| Crystal | Symmetry | Functional | Ferromagnetic stabilization energy relative to the lowest competing magnetic order [meV per magnetic atom] |
|---|---|---|---|
| MnNH | P4/nmm, tetragonal | r2SCAN+rVV10 | -666 |